First-principles data

V₃GaC (Cmcm, No. 63) was studied in r2SCAN meta-GGA, where its mean on site force constant (V) equals 219 N/m, its mean on site force constant (Ga) equals 181 N/m and its mean on site force constant (C) equals 296 N/m.
ScHf₄N₅ (I4/m, No. 87) was studied in r2SCAN meta-GGA, where its mean on site force constant (Sc) equals 203 N/m, its mean on site force constant (Hf) equals 234 N/m and its mean on site force constant (N) equals 207 N/m.